Compound, System, Functional, Remark, Result
amorphous HfO₂ with 6.7 OH/nm², "reaction O-H* + InMe3 → O-InMe2* + CH4 (InMe3 = trimethylindium) at a full inhibitor layer of aniline (bound by aniline + OH* → C6H6N* + H2O; 4.2 per nm²), less one molecule per cell,, A = 1.19 nm², P = 10 Pa", transition-state theory on optB88-vdW//r²SCAN+rVV10, not checked against measurements; one patch of a glass that a learned potential made; with estimated vibrations, "base-10 logarithm of the per-site net rate in s⁻¹ at 150 °C, assuming no competing reactions 1.8; base-10 logarithm of the per-site net rate in s⁻¹ at 250 °C, assuming no competing reactions 0.9; base-10 logarithm of the per-site net rate in s⁻¹ at 350 °C, assuming no competing reactions 0.4"
"TiN(111), with a full layer of O in the places of the next N, and H on one O in three, carrying the product of O-H* + RuCpEt(CO)2 → O-RuEt(CO)2* + CpH", "H2 adsorbed, 0.93 nm² supercell", r²SCAN+rVV10, not checked against measurements; the precursor's own reaction is doubtful, ΔE_ads for the molecularly adsorbed state (negative = stable) -0.11 eV
amorphous SiO₂ with 4.1 OH/nm², "hydridodimethylaluminium adsorbed, 1.45 nm² supercell", transition-state theory on r²SCAN+rVV10, not checked against measurements; one patch of a glass that a learned potential made; the slab has a lower form, "Arrhenius activation energy E_a,des for desorption of the intact molecule, T = 250 °C 1.29 eV; log10 of the prefactor of molecular desorption in s⁻¹ at 250 °C 18.2; decadic logarithm of the molecular desorption rate constant in s⁻¹ at 150 °C 2.8; decadic logarithm of the molecular desorption rate constant in s⁻¹ at 250 °C 5.7; decadic logarithm of the molecular desorption rate constant in s⁻¹ at 350 °C 7.7; decadic logarithm of the molecular desorption rate constant in s⁻¹ at 450 °C 9.1"